Relaxed structures from a DFT study of interstitial O near the interface of SiO2 on Si0.5Ge0.5(001) strained to Si

They can include metastable forms and reference structures, such as a clean host or a free molecule. Learned potentials proposed many of the starting structures, and made any amorphous part.

A periodic cell (Ge44H6O70Si89), relaxed in r2SCAN:
209
Lattice="10.8886 0 0 0 10.8886 0 0.5626 0.159 30.5215" pbc="T T T"
O 2.878 8.137 0.071
O 8.417 2.617 0.258
Si 9.131 9.007 0.63
Si 3.954 9.276 0.564
Si 1.323 1.193 0.69
Si 7.317 1.487 0.707
Si 4.486 4.083 0.684
Si 7.483 7.268 0.685
Si 9.491 3.746 0.807
Si 2.842 5.387 1.861
Ge 5.641 8.192 1.901
Si 8.315 5.446 1.951
Ge 10.916 8.249 2.038
Si 2.827 10.816 1.959
Ge 5.76 2.674 2.092
Si 8.335 10.743 2.101
Ge 0.148 2.614 2.157
Ge 4.232 6.74 3.286
Ge 4.216 1.311 3.362
Si 1.559 4.074 3.368
Ge 9.671 6.737 3.435
Si 1.54 9.491 3.393
Ge 9.654 1.239 3.521
Si 7.042 4.107 3.454
Si 6.898 9.501 3.457
Si 2.897 2.732 4.774
Si 8.353 2.726 4.849
Ge 0.185 5.364 4.842
Ge 5.573 5.394 4.812
Si 2.912 8.131 4.751
Si 8.282 8.153 4.822
Ge 0.149 10.759 4.902
Ge 5.553 10.844 4.866
Ge 1.568 1.331 6.207
Ge 6.986 1.353 6.232
Si 4.214 4.043 6.221
Ge 1.584 6.778 6.208
Ge 6.971 6.766 6.24
Si 4.183 9.469 6.228
Si 9.691 4.028 6.256
Si 9.628 9.441 6.264
Ge 5.608 2.737 7.648
Si 2.89 5.381 7.637
Si 8.324 5.366 7.625
Ge 0.172 8.134 7.642
Si 2.865 10.822 7.628
Si 8.31 10.834 7.643
Ge 0.182 2.697 7.663
Ge 5.586 8.167 7.651
Ge 4.203 1.33 9.015
Ge 9.669 6.735 9.033
Si 1.53 9.501 9.047
Ge 9.652 1.317 9.069
Si 1.569 4.043 9.052
Si 7.002 4.059 9.061
Ge 4.211 6.768 9.071
Si 6.968 9.514 9.052
Si 8.321 8.141 10.4
Ge 5.574 10.865 10.45
Si 2.912 2.717 10.452
Si 8.324 2.727 10.479
Ge 5.623 5.387 10.478
Ge 11.057 5.353 10.454
Si 2.869 8.181 10.459
Ge 11.046 10.816 10.482
Si 9.616 9.456 11.824
Ge 1.582 1.335 11.86
Ge 6.932 1.379 11.882
Si 4.242 4.046 11.877
Si 9.682 4.044 11.888
Ge 1.555 6.755 11.855
Ge 7.024 6.791 11.874
Si 4.189 9.547 11.86
Ge 10.977 8.095 13.223
Ge 5.606 8.226 13.209
Si 8.24 10.783 13.18
Ge 11.092 2.709 13.271
Si 2.932 5.394 13.263
Si 8.363 5.397 13.295
Si 2.887 10.868 13.329
Ge 5.583 2.775 13.385
Ge 9.623 1.231 14.506
Ge 4.288 6.834 14.636
Si 1.479 9.426 14.566
Si 1.611 4.062 14.663
Si 6.933 9.524 14.682
Ge 4.192 1.378 14.833
Si 7.039 4.136 14.755
Ge 9.658 6.762 14.775
Si 10.956 10.709 15.869
Si 8.399 2.645 15.97
Si 2.825 8.154 15.981
Ge 11.15 5.372 16.106
Ge 5.841 5.705 16.137
Si 8.282 8.223 16.095
Si 3.046 2.983 16.227
Ge 5.639 10.874 16.191
O 1.098 0.88 16.576
Si 10.101 3.593 17.258
Si 7.341 1.159 17.432
Si 4.258 4.589 17.371
Si 1.851 6.569 17.414
Si 3.996 9.594 17.374
Si 9.461 9.742 17.378
Si 0.829 1.987 17.732
O 2.323 2.64 17.715
Ge 6.961 7.187 17.8
O 3.09 5.62 17.92
O 8.436 10.919 17.919
H 3.071 10.554 18.038
O 5.048 3.962 18.647
H 9.661 3.99 18.606
O 6.848 2.012 18.732
O 1.139 7.198 18.734
O 10.028 8.952 18.698
Si 5.357 8.569 18.922
O 0.368 1.188 19.058
Si 6.362 3.405 19.402
O 7.58 4.485 19.429
O 9.625 6.415 19.486
Si 10.668 7.669 19.468
Si 8.041 6.036 19.679
O 5.956 9.873 19.745
O 4.778 7.547 20.073
Si 10.963 1.25 20.648
O 5.903 3.112 20.903
O 9.368 1.205 20.992
O 11.071 8.154 20.954
O 0.715 2.629 21.16
Si 5.662 10.445 21.244
O 4.663 0.822 21.294
O 7.763 6.353 21.256
O 0.728 10.792 21.286
O 3.3 3.028 21.476
Si 4.74 2.377 21.748
Si 4.587 7.703 21.684
O 7.062 10.948 21.85
O 1.622 4.996 21.932
Si 10.943 9.453 21.916
O 3.063 7.3 22.036
Si 8.622 0.291 22.121
Si 1.827 3.376 22.062
O 4.955 9.239 22.07
O 9.358 9.736 22.129
O 5.557 6.724 22.511
Si 7.049 6.143 22.709
Si 2.356 6.1 22.866
O 6.997 4.579 23.134
O 5.204 2.571 23.286
O 0.761 9.171 23.328
O 8.792 1.008 23.551
O 1.595 2.812 23.553
O 3.502 5.286 23.662
O 7.766 6.972 23.894
O 1.353 6.712 23.963
Si 6.213 3.542 24.114
H 2.04 3.215 24.308
Si 0.673 8.07 24.509
O 7.23 2.602 24.932
O 10.047 7.73 24.862
Si 8.103 1.247 24.99
O 5.37 4.403 25.189
Si 3.938 5.136 25.208
Si 8.584 7.23 25.274
O 7.178 10.844 25.347
O 2.779 4.167 25.816
O 1.403 8.642 25.814
O 4.027 6.581 25.91
O 9.285 1.467 26.066
O 8.678 5.853 26.122
O 5.406 8.899 26.086
O 7.946 8.434 26.159
Si 6.848 9.606 26.349
H 2.837 10.666 26.335
O 0.719 2.694 26.647
Si 4.6 7.73 26.909
Si 2.19 9.496 26.937
Si 1.972 3.612 27.105
Si 10.115 2.292 27.176
O 9.319 3.655 27.562
Si 8.793 5.22 27.622
O 3.318 8.495 27.574
O 6.856 10.254 27.845
O 1.421 4.889 27.904
O 5.649 7.04 27.928
O 3.008 2.722 27.971
O 5.209 4.215 27.953
O 1.139 10.023 28.062
O 5.294 1.51 28.254
O 10.342 1.225 28.401
O 7.406 5.347 28.378
O 9.992 6.074 28.393
Si 4.509 2.903 28.561
Si 5.74 5.584 28.738
Si 6.123 0.296 28.938
Si 11.39 5.564 29.033
Si 11.022 10.795 29.058
O 3.94 5.957 29.279
O 9.909 9.731 29.621
O 1.412 6.709 29.768
H 7.73 7.213 29.783
O 5.122 10.245 29.806
O 7.248 0.95 29.909
O 10.997 4.417 30.112
H 2.471 2.209 30.191
O 4.452 3.112 30.179
Si 2.988 6.737 30.282
O 0.885 0.315 30.433
O 6.019 5.263 30.38

A periodic cell (Ge44H6O70Si89), relaxed in HSE06:
209
Lattice="10.8886 0 0 0 10.8886 0 0.5626 0.159 30.5215" pbc="T T T"
O 2.78 8.311 0.017
O 8.429 2.72 0.241
Si 1.51 7.32 0.31
Si 3.908 9.376 0.589
Si 1.326 1.267 0.705
Si 7.349 1.573 0.731
Si 4.511 4.061 0.675
Si 9.124 9.143 0.745
Si 9.455 3.879 0.827
O 2.046 5.896 0.846
Si 7.498 7.369 0.769
Ge 5.584 8.234 1.91
Ge 0.118 8.293 1.944
Si 2.813 0.016 2.006
Si 2.957 5.194 2.015
Si 8.301 5.526 2.03
Ge 0.117 2.684 2.144
Ge 5.823 2.755 2.091
Si 8.281 10.843 2.103
Ge 4.223 6.766 3.327
Ge 4.25 1.38 3.369
Ge 9.753 6.799 3.415
Si 1.505 9.564 3.421
Ge 9.631 1.299 3.529
Si 1.564 4.007 3.481
Si 7.046 4.178 3.512
Si 6.877 9.55 3.452
Si 2.881 8.18 4.742
Si 2.923 2.712 4.847
Si 8.323 8.196 4.768
Si 8.347 2.775 4.869
Ge 0.196 5.395 4.856
Ge 5.569 5.443 4.857
Ge 0.148 10.825 4.906
Ge 5.551 10.881 4.873
Ge 6.979 1.393 6.243
Ge 1.584 6.819 6.22
Ge 7.005 6.83 6.224
Si 4.166 9.503 6.221
Ge 1.562 1.346 6.253
Si 4.208 4.085 6.255
Si 9.688 4.071 6.269
Si 9.615 9.496 6.252
Si 8.32 5.407 7.623
Ge 0.153 8.177 7.627
Ge 5.594 8.211 7.631
Si 2.855 10.827 7.646
Si 8.302 10.867 7.64
Ge 0.181 2.74 7.671
Ge 5.604 2.771 7.66
Si 2.881 5.423 7.65
Ge 4.193 1.356 9.014
Ge 9.662 6.773 9.028
Si 6.961 9.552 9.05
Ge 9.646 1.349 9.064
Si 1.562 4.082 9.06
Si 7.002 4.095 9.06
Ge 4.22 6.809 9.062
Si 1.517 9.514 9.053
Si 2.901 2.744 10.445
Si 8.308 8.172 10.389
Ge 5.564 10.892 10.447
Si 8.317 2.754 10.471
Ge 5.617 5.415 10.469
Ge 11.044 5.387 10.452
Si 2.861 8.201 10.455
Ge 11.034 10.84 10.474
Ge 1.572 1.356 11.848
Si 9.603 9.48 11.812
Si 4.173 9.573 11.849
Ge 6.924 1.404 11.876
Si 4.232 4.071 11.862
Si 9.67 4.069 11.877
Ge 1.549 6.777 11.853
Ge 7.016 6.816 11.864
Ge 10.961 8.118 13.21
Ge 5.588 8.244 13.189
Si 8.23 10.8 13.169
Ge 11.076 2.728 13.252
Si 2.921 5.407 13.251
Si 8.348 5.415 13.279
Si 2.872 10.886 13.317
Ge 5.567 2.795 13.37
Ge 9.615 1.247 14.494
Si 1.597 4.071 14.641
Ge 4.272 6.849 14.617
Si 1.464 9.447 14.552
Si 7.026 4.15 14.735
Si 6.917 9.537 14.659
Ge 4.175 1.394 14.816
Ge 9.64 6.778 14.757
Si 8.38 2.657 15.949
Si 10.936 10.717 15.858
Si 2.805 8.165 15.958
Ge 11.134 5.379 16.074
Ge 5.82 5.71 16.112
Si 8.25 8.227 16.074
Si 3.017 2.99 16.208
Ge 5.624 10.884 16.162
O 1.072 0.864 16.603
Si 10.083 3.603 17.228
Si 4.231 4.595 17.342
Si 3.981 9.605 17.34
Si 9.43 9.742 17.348
Si 7.322 1.164 17.403
Si 1.832 6.573 17.38
Si 0.806 2 17.724
O 2.296 2.651 17.694
Ge 6.932 7.179 17.776
O 3.07 5.63 17.889
O 8.418 10.927 17.891
H 3.067 10.561 18.022
O 5.019 3.965 18.617
H 9.642 4.011 18.572
O 6.814 2.01 18.701
O 1.106 7.195 18.695
O 9.997 8.943 18.664
Si 5.319 8.557 18.885
O 11.237 1.238 19.072
Si 6.323 3.396 19.371
O 7.545 4.47 19.412
Si 10.637 7.659 19.425
O 9.595 6.407 19.454
Si 8.016 6.019 19.643
O 5.92 9.841 19.732
O 4.703 7.543 20.023
Si 10.934 1.234 20.653
O 5.848 3.093 20.868
O 11.046 8.135 20.913
O 9.34 1.17 20.993
O 0.675 2.588 21.234
O 7.75 6.322 21.227
Si 5.635 10.397 21.23
O 4.65 0.782 21.301
O 0.703 10.764 21.257
O 3.266 2.964 21.53
Si 4.541 7.666 21.633
Si 4.725 2.338 21.741
O 7.041 10.878 21.835
Si 10.926 9.423 21.878
O 1.598 4.947 21.961
O 3.027 7.257 22.014
Si 8.595 0.239 22.102
Si 1.799 3.33 22.111
O 4.925 9.188 22.052
O 9.346 9.697 22.113
O 5.509 6.655 22.421
Si 7.008 6.12 22.656
Si 2.338 6.066 22.861
O 6.988 4.572 23.143
O 5.235 2.53 23.265
O 0.751 9.133 23.286
O 8.745 0.944 23.537
O 1.573 2.796 23.614
O 3.488 5.257 23.657
O 7.67 7.013 23.832
O 1.353 6.688 23.97
Si 6.221 3.506 24.102
H 1.997 3.235 24.356
Si 0.635 8.042 24.467
O 10 7.677 24.755
O 7.241 2.572 24.93
Si 8.115 1.214 24.988
O 5.348 4.339 25.18
Si 3.944 5.123 25.189
Si 8.536 7.216 25.181
O 7.204 10.823 25.428
O 1.295 8.624 25.8
O 2.764 4.239 25.869
O 4.102 6.58 25.85
O 9.361 1.447 25.991
O 8.589 5.789 25.959
O 7.955 8.383 26.154
O 5.45 8.855 26.247
H 2.79 10.606 26.291
Si 6.896 9.58 26.427
O 0.751 2.762 26.709
Si 4.548 7.69 26.939
Si 2.117 9.459 26.909
Si 10.148 2.261 27.136
Si 2.029 3.634 27.174
Si 8.895 5.18 27.427
O 9.291 3.606 27.454
O 3.234 8.432 27.52
O 3.097 2.682 27.925
O 5.247 4.208 27.946
O 6.943 10.217 27.924
O 10.129 6.049 28.03
O 1.098 10.01 28.042
O 1.611 4.864 28.123
O 5.376 6.881 28.086
O 5.392 1.494 28.208
O 7.569 5.377 28.321
O 10.338 1.215 28.364
Si 4.579 2.851 28.542
Si 5.995 5.483 28.63
Si 6.192 0.302 28.977
Si 11.398 5.691 28.967
Si 11.025 10.805 29.065
O 1.194 7.056 29.513
O 9.926 9.786 29.694
O 5.145 10.301 29.832
O 7.277 1.019 29.93
H 7.803 7.24 29.863
O 4.522 3.083 30.143
O 10.847 4.723 30.13
O 5.772 5.373 30.239
H 2.506 2.318 30.252
O 0.968 0.382 30.365

A periodic cell (Ge44H6O70Si89), relaxed in HSE06:
209
Lattice="10.8886 0 0 0 10.8886 0 0.5626 0.159 30.5215" pbc="T T T"
O 2.839 8.207 0.151
O 8.368 2.673 0.261
Si 4.617 3.863 0.418
Si 1.64 7.168 0.614
Si 3.94 9.348 0.613
Si 1.382 1.315 0.708
Si 7.301 1.517 0.758
Si 9.424 3.797 0.847
Si 7.5 7.369 0.763
Si 9.138 9.136 0.758
O 3.228 4.472 0.941
Ge 5.606 8.239 1.943
Si 2.819 0.015 2.004
Si 2.6 5.539 2.021
Si 8.303 5.518 2.006
Ge 0.101 8.295 1.995
Ge 5.772 2.747 2.092
Si 8.276 10.823 2.129
Ge 0.101 2.663 2.176
Ge 4.185 6.794 3.333
Ge 4.194 1.414 3.38
Ge 9.687 6.821 3.446
Si 1.489 9.594 3.441
Si 1.427 4.133 3.495
Si 7.011 4.192 3.482
Si 6.852 9.573 3.488
Ge 9.61 1.292 3.558
Si 2.858 2.806 4.802
Ge 5.537 5.454 4.843
Si 2.859 8.208 4.761
Si 8.277 8.22 4.802
Ge 5.505 0.03 4.883
Si 8.304 2.788 4.86
Ge 10.977 5.438 4.933
Ge 0.131 10.838 4.937
Ge 1.533 1.409 6.237
Si 4.173 4.108 6.25
Ge 1.55 6.848 6.234
Ge 6.955 6.843 6.234
Si 4.132 9.534 6.238
Ge 6.947 1.413 6.25
Si 9.608 4.08 6.306
Si 9.592 9.508 6.274
Ge 5.556 8.231 7.641
Si 2.818 10.875 7.64
Si 8.274 10.885 7.647
Ge 5.566 2.791 7.66
Ge 11.028 2.762 7.68
Si 2.851 5.445 7.652
Si 8.259 5.427 7.65
Ge 11.015 8.197 7.651
Ge 4.165 1.376 9.021
Ge 9.631 6.784 9.037
Ge 9.615 1.364 9.075
Si 1.532 4.101 9.061
Si 6.952 4.11 9.078
Ge 4.186 6.828 9.069
Si 1.49 9.55 9.056
Si 6.935 9.566 9.054
Si 2.87 2.763 10.448
Si 8.282 8.187 10.395
Ge 5.538 10.908 10.448
Si 8.284 2.771 10.476
Ge 5.577 5.433 10.484
Ge 11.017 5.401 10.457
Si 2.834 8.229 10.454
Ge 11.004 10.859 10.485
Ge 1.527 6.795 11.847
Si 9.577 9.493 11.819
Ge 1.548 1.371 11.854
Ge 6.899 1.415 11.88
Si 4.2 4.082 11.872
Si 9.646 4.08 11.88
Ge 6.993 6.828 11.867
Si 4.153 9.588 11.853
Ge 10.943 8.13 13.208
Ge 5.569 8.258 13.191
Si 8.204 10.812 13.173
Ge 11.052 2.739 13.257
Si 2.894 5.424 13.252
Si 8.327 5.425 13.28
Si 2.851 10.899 13.319
Ge 5.542 2.802 13.373
Ge 9.595 1.254 14.497
Si 1.577 4.083 14.64
Ge 4.258 6.858 14.615
Si 1.45 9.453 14.551
Si 7.008 4.153 14.731
Si 6.898 9.546 14.665
Ge 4.157 1.397 14.823
Ge 9.628 6.786 14.751
Si 10.925 10.725 15.855
Si 8.359 2.662 15.951
Si 2.795 8.173 15.956
Ge 11.116 5.389 16.073
Ge 5.81 5.716 16.105
Si 8.249 8.24 16.065
Si 3.003 3.001 16.203
Ge 5.601 10.882 16.175
O 1.071 0.879 16.575
Si 10.068 3.61 17.221
Si 4.222 4.602 17.336
Si 7.306 1.163 17.405
Si 1.825 6.578 17.369
Si 3.973 9.588 17.364
Si 9.426 9.751 17.351
Si 0.794 2.009 17.701
O 2.282 2.664 17.69
Ge 6.947 7.171 17.759
O 3.062 5.637 17.884
O 8.406 10.93 17.89
H 3.061 10.535 18.06
O 5.011 3.965 18.608
H 9.648 4.003 18.577
O 6.799 2.004 18.706
O 1.107 7.21 18.681
O 9.987 8.948 18.667
Si 5.345 8.532 18.883
O 11.208 1.232 19.035
Si 6.313 3.398 19.364
O 7.542 4.464 19.393
O 9.605 6.406 19.445
Si 10.64 7.664 19.419
Si 8.027 6.008 19.629
O 5.944 9.825 19.716
O 4.795 7.498 20.038
Si 10.944 1.234 20.622
O 5.836 3.105 20.862
O 11.07 8.134 20.902
O 9.362 1.162 21.002
O 0.691 2.594 21.179
O 7.773 6.291 21.218
Si 5.673 10.376 21.218
O 0.74 10.771 21.208
O 4.69 0.761 21.283
O 3.272 2.922 21.558
Si 4.612 7.638 21.645
Si 4.742 2.313 21.738
O 7.085 10.838 21.819
O 1.618 4.949 21.9
Si 10.99 9.433 21.86
O 3.089 7.235 21.991
O 4.974 9.168 22.049
Si 8.63 0.221 22.111
Si 1.797 3.332 22.082
O 9.416 9.699 22.141
O 5.574 6.646 22.474
Si 7.069 6.072 22.663
Si 2.366 6.052 22.815
O 7.043 4.515 23.128
O 0.884 9.16 23.236
O 5.278 2.479 23.256
O 8.745 0.922 23.548
O 1.505 2.832 23.587
O 3.495 5.205 23.601
O 7.79 6.923 23.835
O 1.393 6.69 23.926
Si 6.262 3.458 24.089
H 1.941 3.254 24.329
Si 0.74 8.079 24.424
O 10.082 7.803 24.693
Si 8.155 1.18 25.016
O 7.25 2.523 24.959
O 5.376 4.325 25.126
Si 3.974 5.109 25.127
Si 8.686 7.192 25.151
O 7.298 10.77 25.509
O 4.144 6.579 25.752
O 1.427 8.632 25.758
O 2.799 4.258 25.853
O 8.915 5.78 25.924
O 9.432 1.446 25.967
O 8.032 8.287 26.153
O 5.531 8.799 26.262
H 2.918 10.569 26.395
Si 6.993 9.488 26.462
O 0.894 2.645 26.672
Si 4.621 7.612 26.902
Si 2.219 9.4 26.938
Si 10.271 2.212 27.104
Si 2.166 3.522 27.142
O 9.487 3.593 27.44
Si 9.136 5.177 27.408
O 3.312 8.333 27.53
O 3.31 2.557 27.744
O 5.523 4.026 27.789
O 5.567 1.276 27.993
O 5.453 6.715 27.98
O 7.071 10.018 27.999
O 10.368 5.998 28.094
O 1.168 9.908 28.066
O 1.76 4.647 28.219
O 7.755 5.399 28.208
O 10.422 1.15 28.321
Si 4.811 2.665 28.325
Si 6.174 5.351 28.483
Si 6.261 0.156 28.957
Si 0.68 5.497 29.069
Si 11.118 10.77 29.063
O 10.008 9.787 29.726
O 1.46 6.708 29.801
O 5.14 10.223 29.8
O 4.806 2.802 29.93
H 7.758 7.266 29.861
O 7.265 0.927 29.957
O 10.877 4.516 30.133
O 5.954 5.18 30.083
O 1.084 0.427 30.312
H 2.599 2.414 30.314

A periodic cell (Ge44H6O70Si89, charge -1, net moment 1 μB), relaxed in HSE06:
209
Lattice="10.8886 0 0 0 10.8886 0 0.5626 0.159 30.5215" pbc="T T T"
O 2.932 8.124 0.042
O 8.421 2.637 0.28
Si 3.968 9.273 0.584
Si 1.348 1.188 0.723
Si 7.322 1.502 0.734
Si 4.507 4.088 0.695
Si 7.532 7.286 0.74
Si 9.188 9.023 0.711
Si 9.49 3.755 0.845
Si 2.866 5.377 1.834
Ge 5.66 8.195 1.92
Si 8.326 5.448 2.001
Ge 0.149 8.129 1.974
Si 2.813 10.779 1.998
Ge 5.767 2.686 2.096
Si 8.331 10.758 2.08
Ge 0.151 2.606 2.179
Ge 4.23 6.742 3.285
Ge 4.216 1.309 3.359
Si 1.573 4.084 3.362
Ge 9.694 6.756 3.448
Si 1.504 9.466 3.421
Ge 9.644 1.229 3.536
Si 7.045 4.105 3.478
Si 6.912 9.519 3.463
Si 2.908 8.132 4.745
Si 2.904 2.739 4.765
Ge 0.189 5.362 4.837
Ge 5.572 5.4 4.813
Si 8.3 8.158 4.809
Si 8.356 2.726 4.855
Ge 0.16 10.76 4.907
Ge 5.551 10.846 4.864
Ge 1.563 1.35 6.202
Ge 6.983 1.355 6.234
Si 4.212 4.049 6.221
Ge 1.589 6.775 6.207
Ge 6.974 6.784 6.23
Si 4.176 9.47 6.222
Si 9.694 4.032 6.255
Si 9.624 9.451 6.266
Ge 5.607 2.743 7.641
Si 2.888 5.382 7.635
Si 8.322 5.374 7.61
Ge 0.171 8.138 7.629
Ge 5.585 8.175 7.644
Si 2.859 10.827 7.613
Si 8.306 10.833 7.639
Ge 0.182 2.707 7.662
Ge 4.199 1.334 9.003
Si 7.004 4.066 9.05
Ge 9.666 6.74 9.022
Si 1.528 9.503 9.035
Si 6.966 9.518 9.05
Ge 9.648 1.321 9.061
Si 1.567 4.05 9.052
Ge 4.209 6.775 9.064
Si 2.909 2.72 10.44
Ge 11.052 5.36 10.447
Si 8.319 8.145 10.388
Si 2.863 8.187 10.448
Ge 5.57 10.869 10.44
Si 8.32 2.731 10.467
Ge 5.622 5.39 10.465
Ge 11.042 10.816 10.468
Ge 1.579 1.334 11.845
Ge 1.55 6.762 11.847
Si 9.611 9.458 11.811
Si 4.18 9.553 11.847
Ge 6.928 1.383 11.874
Si 4.238 4.05 11.861
Si 9.675 4.049 11.875
Ge 7.022 6.795 11.862
Ge 11.087 2.712 13.25
Si 2.93 5.396 13.246
Ge 10.97 8.103 13.214
Ge 5.597 8.229 13.19
Si 8.237 10.782 13.167
Si 8.356 5.398 13.279
Si 2.881 10.868 13.318
Ge 5.574 2.778 13.372
Ge 9.625 1.232 14.489
Si 1.607 4.062 14.64
Ge 4.281 6.837 14.621
Si 1.476 9.433 14.559
Si 7.032 4.139 14.737
Si 6.924 9.524 14.663
Ge 4.183 1.378 14.821
Ge 9.646 6.765 14.76
Si 8.391 2.645 15.943
Si 10.947 10.708 15.858
Si 2.82 8.154 15.97
Ge 11.146 5.372 16.076
Ge 5.834 5.707 16.121
Si 8.258 8.216 16.079
Si 3.029 2.984 16.208
Ge 5.633 10.872 16.174
O 1.078 0.856 16.609
Si 10.09 3.595 17.224
Si 4.246 4.588 17.346
Si 9.441 9.735 17.346
Si 7.337 1.161 17.406
Si 1.843 6.564 17.391
Si 3.996 9.589 17.363
Si 0.813 1.996 17.726
O 2.304 2.647 17.693
Ge 6.948 7.179 17.796
O 3.082 5.619 17.898
O 8.431 10.921 17.891
H 3.075 10.549 18.03
O 5.043 3.961 18.618
H 9.641 4.006 18.565
O 6.844 2.019 18.701
O 1.119 7.188 18.707
O 10.013 8.938 18.659
Si 5.345 8.562 18.919
O 0.356 1.244 19.078
Si 6.349 3.402 19.379
O 7.565 4.482 19.428
Si 10.655 7.667 19.44
O 9.612 6.415 19.481
Si 8.033 6.029 19.678
O 5.943 9.861 19.745
O 4.764 7.548 20.073
Si 10.95 1.266 20.663
O 5.874 3.098 20.871
O 11.066 8.169 20.916
O 9.358 1.211 21.009
O 0.696 2.631 21.211
Si 5.656 10.432 21.242
O 4.658 0.806 21.293
O 7.768 6.335 21.257
O 0.716 10.797 21.272
O 3.284 3.001 21.488
Si 4.731 2.362 21.738
Si 4.588 7.695 21.684
O 7.058 10.932 21.84
Si 10.936 9.454 21.891
O 1.629 4.986 21.955
O 3.071 7.284 22.043
Si 8.614 0.28 22.122
Si 1.825 3.368 22.093
O 4.951 9.23 22.072
O 9.353 9.73 22.104
O 5.569 6.724 22.501
Si 7.055 6.134 22.711
Si 2.359 6.097 22.883
O 6.986 4.572 23.131
O 5.212 2.559 23.265
O 0.752 9.164 23.298
O 8.78 0.972 23.558
O 1.61 2.813 23.585
O 3.496 5.288 23.687
O 7.773 6.953 23.898
O 1.343 6.721 23.957
Si 6.208 3.527 24.107
H 2.04 3.226 24.341
Si 0.666 8.082 24.495
O 10.04 7.747 24.846
O 7.229 2.587 24.911
Si 8.106 1.237 25
O 5.357 4.37 25.182
Si 3.938 5.123 25.23
Si 8.59 7.228 25.28
O 7.184 10.844 25.381
O 2.773 4.164 25.835
O 1.403 8.669 25.782
O 4.053 6.568 25.915
O 9.299 1.483 26.048
O 8.708 5.858 26.124
O 5.412 8.898 26.104
O 7.944 8.431 26.153
H 2.842 10.667 26.34
Si 6.851 9.602 26.378
O 0.735 2.67 26.672
Si 4.606 7.723 26.92
Si 2.185 9.497 26.93
Si 1.986 3.588 27.132
Si 10.122 2.281 27.186
O 3.305 8.482 27.548
O 9.33 3.65 27.555
Si 8.809 5.218 27.629
O 1.427 4.848 27.938
O 5.653 7.04 27.935
O 6.858 10.243 27.872
O 3.04 2.709 27.977
O 5.23 4.214 27.951
O 1.124 10.012 28.041
O 5.321 1.507 28.251
O 10.323 1.192 28.386
O 7.417 5.361 28.361
O 10.019 6.061 28.385
Si 4.541 2.901 28.569
Si 5.743 5.583 28.755
Si 6.14 0.305 28.967
Si 11.407 5.559 29.054
Si 11.028 10.781 29.066
O 3.974 5.941 29.29
O 1.454 6.7 29.743
O 9.955 9.717 29.674
H 7.786 7.207 29.84
O 5.136 10.273 29.843
O 7.262 0.971 29.92
O 4.495 3.108 30.177
O 10.991 4.451 30.155
H 2.558 2.225 30.282
Si 3.019 6.726 30.295
O 0.939 0.352 30.388
O 6.054 5.25 30.378
